Calculated properties

| formula | symmetry | case | theory | remark | result |
|---|---|---|---|---|---|
| hydroxylated monoclinic HfO2(-111), with 2.3 terminal OH, 2.3 bridging OH and 2.3 H2O per nm² | - | Mg atom (in C5H5Mg; bonded to 5 C, and to 3 O of the surface) of the adsorbed product of the step O-H* + MgCp2 → O-Mg(C5H5)* + CpH, coverage 0.76 per nm² | HSE06 ΔSCF on r²SCAN+rVV10 geometries | its lab check passed, but had no case like this; its calibration, in a metal, may not carry over; the product may have lower forms | core-level Mg 2p3/2 binding energy (from the vacuum level of the adsorbate-free surface, calibrated to one measured line) 55.04 eV |
| non-crystalline In–Ga–Zn oxide with [In]:[Ga]:[Zn] = 2:3:1 | - | Ga atom (bonded to 4 O; 3.90 Å from the defect) at interstitial H (charge -1; as a hydroxyl; nearest metals In at 2.6 Å, Ga at 2.8 Å, In at 2.9 Å, Ga at 3.0 Å and In at 3.1 Å) | r2SCAN | such values missed their lab check; a learned potential made the glass; metals trap two of the electrons, and in HSE06 such forms are almost never as stable as charge +1; includes a lasting rearrangement of the glass | quadrupole coupling C_Q of ⁷¹Ga 14.2 MHz; field-gradient asymmetry η 0.31 |
| adsorbate-free Co(0001) | - | surface Co atom (bonded to 9 Co, and to O of the adsorbate; 0.1 Å above the adsorbate-free surface's top heavy atom; one of 3 alike) beside intact adsorbed OH, 1.19 nm⁻² coverage | PBEsol ΔSCF on r²SCAN+rVV10 geometries | about the mean of a spin-split line | core-level Co 2p3/2 binding-energy shift (relative to the substrate's own line) -0.16 eV |
| Al(CH3)2Cl* → Al(CH3)2* + Cl* on Al/Ru-terminated RuAl(110) | - | - | rev-vdW-DF2 | this method missed its lab check; it probably has a faster way to split; no saddle, as the path falls straight to the products; the top lies below the separated reactants or products | energy of the proposed path's top above the adsorbed reactant -0.04 eV; energy of the proposed path's top relative to the gas-phase reactant -1.98 eV |
| 4H-SiC | P6_3mc, hexagonal | Si-site Mg neighboring a Si antisite on the C site, h site of Si, k site of C, net magnetization 1 μB in the +1 charge state and 0 μB in the 0 charge state, 0 charge state in a metastable structure | r2SCAN | it has rearranged away from the named sites; one charge is never the lowest (negative U); such barriers missed their lab check, and real ones can be far lower | classical capture barrier from the configuration-coordinate curves (electron capture at charge +1) 1.22 eV; Marcus capture barrier (electron capture at charge +1) 1.31 eV; classical capture barrier from the configuration-coordinate curves (hole capture at charge 0) 0.02 eV; Marcus capture barrier (hole capture at charge 0) 0.00 eV |
| gas-phase abstraction Ir(MeCp)(chd) + F → Ir(cyclo[C(CH2)CHCHCHCH])(chd) + HF | - | chd: 1,3-cyclohexadiene | ωB97X-D3(BJ) | - | Hirshfeld charge on the Ir in the first product 0.16 e; F-H distance (new bond in the second product) 0.93 Å; F-H Mayer bond order (new bond in the second product) 0.97; Hirshfeld charge on the F in the second product -0.22 e |
| H-decorated V_O near the interface of SiO2 on Si0.75Ge0.25(001) strained to match Si | - | d_int = 0.3 Å (in Si0.75Ge0.25, from interface #1) | HSE06 | one site in one model | net spin moment (charge state 0) 1 μB; length of the H atom's shortest bond, to Si (charge state 0) 1.488 Å; intrinsic atomic orbital (IAO) charge of the H atom (charge state 0) -0.11 e; largest Hirshfeld spin of one atom, on Si (charge state 0) 0.48 μB |
| GeH4 on fluorinated bixbyite Y2O3(111) (3.1 bridging F/nm²) | - | intact molecule, surface coverage 0.52 nm^-2 | ωB97M-V//r²SCAN+rVV10 | not checked against measurements | adsorption energy (negative if bound) -0.48 eV |
| short-circuited CoSi2(001)/HfO2(001)/CoSi2(001) capacitor with a ferroelectric Pca2_1 film and Si-terminated electrodes | - | film thickness 8 cation planes, fluorite-structured CoSi2 strained in-plane to match the film, atomically sharp interfaces, single-domain state, P measured from cubic fluorite | LDA on r²SCAN+rVV10 geometries | the same calculation in r2SCAN+rVV10 missed its lab check; the electrode is strained by up to 5.6%; includes any change in the interface's bonding | change in the electron barrier on polarization switching (pointing away from the electrode minus toward it) -0.01 eV |
| N occupying an interstitial site under the (131) surface of TiSi2 in the C54 structure with mixed Si/Ti termination | - | axes a < b < c, the most weakly bound atom of an adsorbed layer of 9.5 N atoms/nm² (7 per cell), with the others left on the surface, most stable site 2.15 to 4.3 Å deep | rev-vdW-DF2 | the layer reconstructs the surface, and other reconstructions may be lower | height of N above the clean surface's top atoms -2.72 Å; distance from N to the nearest Si 1.74 Å; distance from N to the nearest Ti 1.98 Å; distance from N to the nearest other N of the layer 2.95 Å; Bader charge of N -2.08 e |
| La atom inserted into amorphous Al3O3N | - | charge state q = +2, electron chemical potential at midgap, average over the cells' most stable sites | r2SCAN | not checked against measurements; a learned potential made the glass; charge or spin leaves the guest in some cells | solution energy (against bulk La) -1.05 eV; solution energy (against a free La atom) -4.98 eV |
| amorphous phase of Na2Si2O5 | - | reaction Na-O + NH3 → Na-NH2 + H-O of one molecule with one Na-O bond, at one typical 2.24 Å bond of the attacked NaO5 unit, leaving-group O attached to 1 Si and 3 Na, its other bonds at 86°, 116° and 120° to this one | r²SCAN+rVV10 | this method missed its lab check on reaction energies; a learned potential made the glass; other bonds change too; the search is unsure in glasses with a metal; the attacked bond doesn't fully break; includes a lasting rearrangement of the glass | reaction energy (from the free gas and the empty glass, negative if favourable) 1.25 eV |
| alpha-cristobalite SiO2 (101) surface carrying 4.9 × 10¹⁴ single silanols/cm² | - | band of the Hf-Cl stretch of Cl bonded to Hf (the higher in wavenumber of 2 such; one mode per cell) at the reacting site after the step Si-O-H* + HfCl4 → Si-O-HfCl3* + HCl (earlier: SiCl4 binds at O-H and loses Cl as HCl, then H2O replaces the grafted group's Cl with OH, releasing HCl (three times)), simulation cell of 1.6 nm² | rev-vdW-DF2 | not checked against measurements; the product may have lower forms; less sure, as it couples to atoms that were held | infrared intensity (per cell, field normal to the surface) 37 km/mol |
| interstitial H near the interface of orthorhombic HfO2(100) on amorphous SiO2 | - | 6.4 Å into the amorphous SiO2 from interface 1, bonded to 1 O at charge +1, bonded to 1 Si at charge -1 | HSE06 | one site in one model; the H stays a proton, with its electrons on the stack's own atoms | net spin moment (charge state 0) 1 μB; length of the H atom's shortest bond, to O (charge state 0) 0.961 Å; intrinsic atomic orbital (IAO) charge of the H atom (charge state 0) 0.41 e; largest Hirshfeld spin of one atom, on Si (charge state 0) 0.68 μB |
| vacuum-separated Hf0.5Zr0.5O2 (001) slab containing 6 cation planes and constructed from the non-centrosymmetric orthorhombic structure (space group Pca2_1) | - | polar axis c, Hf and Zr in alternating planes, 1×2 cell, with 2 OH⁻ on the positive face and 2 H⁺ on the negative face, doped with 1 Ba for Hf and 1 O vacancy per 53 Å² cell, dopants in the middle layers | r²SCAN+rVV10 | not checked against measurements; includes a rearrangement of a face; sensitive to the arrangement of H; its sign can depend on which middle layer the dopants took | change on doping in the vacuum-level step (polarization's positive face minus polarization's negative face) -0.41 eV |
| the reaction Nb(CH3)3Cl2* → Nb(CH2)(CH3)2Cl2* + H* on Si-terminated NbSi2(10-12) precovered with 5.2 I per nm² | - | 1.53 nm² cell | optB88-vdW//rev-vdW-DF2 | the same calculation in rev-vdW-DF2 missed its lab check on clean surfaces' barriers | activation barrier from the adsorbed reactant 1.39 eV; energy of the transition state relative to the gas-phase reactant 0.57 eV |